Simulation summary

monoclinic intermetallic Mn4AlSnBi3 (No. 8) by r2SCAN -> density ρ 8.06 g/cm³, energy of cohesion 2.94 eV per atom, total DOS at the Fermi energy 0.521 per eV per atom